Calculated properties

Q: What does r²SCAN give for Hf2ON2 in #1?
A: The hole mass (at 13° from [110]) is 3.2 m_e, the hole mass (at 12° from [101]) is 4.1 m_e and the hole mass (at 6° from [011]) is 5.0 m_e.

Q: What does r²SCAN give for PdCrO4 in #65?
A: The hole mass (along c) is 0.82 m_e, the hole mass (along b) is 1.2 m_e and the hole mass (along a) is 2.2 m_e.

Task: estimate the r²SCAN result for Na3B6O10Br in Pnma.
Answer: hole mass (along c) 17 m_e

Q: What does r²SCAN give for Cs4Rb3AgF8 in #12?
A: The hole mass (along c) is 12 m_e and the hole mass (along b) is 12 m_e.

Task: estimate the r²SCAN result for MgZnPtO4 in Imma.
Answer: hole mass (along c) 1.5 m_e, hole mass (along a) 1.6 m_e and hole mass (along b) 2.5 m_e

Q: What does r²SCAN give for Pb2O(SeO4) in C2/m?
A: The hole mass (at 4° from c) is 1.3 m_e, the hole mass (along b) is 1.8 m_e and the hole mass (at 4° from the normal to the bc plane) is 6.3 m_e.

Task: estimate the r²SCAN+rVV10 result for C20H28MgNa2O26 in C2/m.
Answer: hole mass (along a) 1.6 m_e

Task: estimate the r²SCAN+rVV10 result for NaTlBa2Br6 in R3.
Answer: hole mass (in the ab plane) 14 m_e and hole mass (along c) 5.0 m_e

Q: What does r²SCAN+rVV10 give for Rb2NpI4Cl2 in #12?
A: The hole mass (at 14° from [101]) is 0.93 m_e, the hole mass (along b) is 2.4 m_e and the hole mass (at 24° from [10−1]) is 2.7 m_e.

Task: estimate the r²SCAN+U result for La2TiVO6 in #14.
Answer: hole mass (along b) 3.7 m_e, hole mass (along a) 4.8 m_e and hole mass (normal to the ab plane) 38 m_e

Q: What does r²SCAN+U give for AcFeIrO6 in #149?
A: The hole mass (in the ab plane) is 5.0 m_e and the hole mass (along c) is 5.5 m_e.

Task: estimate the r²SCAN+rVV10 result for C11H11ClN2O3 in P-1.
Answer: hole mass (at 9° from b) 12 m_e, hole mass (at 20° from [10−1]) 18 m_e and hole mass (at 16° from [1−11]) 32 m_e